At the DFT (r2SCAN) level, HfNI (Pmmn) shows a K0 of 32 GPa.

At the DFT (r2SCAN) level, CoGe2Pd (Pmc2_1) shows a magnetization M of 0.00 Bohr magnetons per atom.